DFT results

Calculations on tetragonal As1 Co2 Si1 Y1 in I4mm (same cell size and shape as YCo2SiP) with SevenNet-l3i5 (machine-learned potential) yield a lowest optical phonon frequency at Γ (imaginary shown as negative) of 157.7 cm-1.
With DFT-HSE06, we obtain for orthorhombic intermetallic Ba2Sr3Pd in Immm a lowest optical phonon frequency at Γ (imaginary shown as negative) of 30.63 cm-1.
With DFT-r2SCAN, we obtain for trigonal Cs2 La2 S1 Se3 in P3m1 (+1.5% (0001) biaxial strain) an ε_s of 12.3.
Calculations on SiGe9 in I-4m2 (-1.6% uniaxial strain along [110]) with DFT-r2SCAN (remark: without LO-TO splitting) yield a maximum zone-center phonon frequency (no LO-TO splitting) of 402 cm-1.
With GFN1-xTB (tight binding), we obtain for SiGe in Iba2 a density of electronic states g(E) within roughly 0.4 eV on either side of the Fermi level of 0.178 states/eV per atom, a maximum zone-centre vibrational frequency of the computational cell of 346.0 cm-1 and a ΔH_mix from the Ia-3 end members Si and Ge of -70.25 meV atom⁻¹.
Calculations on monoclinic Cd3 Cl3 P1 in Pm with PET-OMat-S (machine-learned potential) yield a polycrystalline shear modulus in the Voigt-Reuss-Hill approximation of 7.16 GPa, a VRH Young's modulus of 18.97 GPa, a Poisson's ratio (Hill) of 0.325, a speed of sound (longitudinal, polycrystalline) of 2.817 km s⁻¹, a transverse sound velocity v_t of the polycrystalline aggregate of 1.434 km s⁻¹ and a Θ_D (elastic) of 150.2 K.
Calculations on CaLaIn4 in Imm2 with DFT-r2SCAN yield a maximum first-shell bond length around calcium of 3.466 Å.
With DFT-HSE06, we obtain for monoclinic intermetallic Ag2Pd2Ni in P2/m a density of electronic states g(E) within roughly 0.4 eV on either side of the Fermi level of 0.258 states/eV per atom, a spin polarization near the Fermi level of -6.97 % and a largest atomic spin magnetic moment of 1.022 μB.
With SOGGA, we obtain for orthorhombic intermetallic La2ZnGa in Pmm2 a mean atomic volume of 24.0 Å3/atom.
With DFT-r2SCAN, we obtain for trigonal intermetallic SrAu2AgAl2 in P-3m1 a phonon-limited basal-plane resistivity at 300 K of 6.906 μΩ cm, a phonon-induced electrical resistivity in the c direction at 300 K of 143.0 μΩ cm, a λ_ep of 0.252 and a mean free path l_e of conduction electrons at 300 K of 17.69 nm.
With DFT-PBEsol, we obtain for tetragonal magnesium cadmium telluride (Mg2Cd3Te5) in I-4m2 a polycrystalline shear modulus in the Voigt-Reuss-Hill approximation of 12.98 GPa, a VRH Young's modulus of 35.09 GPa, a stiffness matrix element C11 of 61.06 GPa, a stiffness matrix element C12 of 23.97 GPa and a stiffness matrix element C13 of 33.89 GPa.
With rVV10, we obtain for trigonal Hf1 S3 Se1 Zr1 in P3m1 (remark: without LO-TO splitting) a maximum zone-center phonon frequency (no LO-TO splitting) of 322 cm-1.
With B3PW91, we obtain for In3GaSe3S in R3m (at 3 GPa) a calculated E_g of 1.53 eV.
With PET-OMat-S (machine-learned potential), we obtain for monoclinic Al3 Ga1 P3 Sb1 in Cm (remark: without LO-TO splitting) a maximum zone-center phonon frequency (no LO-TO splitting) of 410 cm-1.
With DFT-r2SCAN, we obtain for orthorhombic titanium nickel palladium germanide (Ti3NiPd2Ge3) in Amm2 ([100] axis strained uniaxially by +1.5%) a unit-cell edge length a of 3.782 Å, a cell length b of 11.26 Å, a unit-cell parameter c of 6.339 Å, a density ρ of 7.788 g/cm³, an average distance from each atom to its closest neighbor of 2.479 Å and a min. Pd–1NN distance of 2.472 Å.
With HSE03, we obtain for In2Al2N3P in Cm a calculated minimum direct band gap of 0.405 eV.